DFT results

(101)-oriented alpha-cristobalite SiO2 with 4.9 Q3 Si-OH surface sites per nm², band of the symmetric N-C stretch of CH3 bonded to N (one mode per cell) at the reacting site after the step O-Hf(C5H5)(NMe2)2* → O-HfH(C5H5)(NMe2)* + MeN=CH2 (earlier: HfCp(NMe2)3 binds at O-H and loses NMe2 as HNMe2), 1.6 nm² cell by r2SCAN+rVV10 (remark: the product may have lower forms) => average length of the stretching bonds 1.456 Å, longitudinal Cartesian force constant between the bonded atoms 19.4 eV/Å², weight of the assigned motion in the band 78 %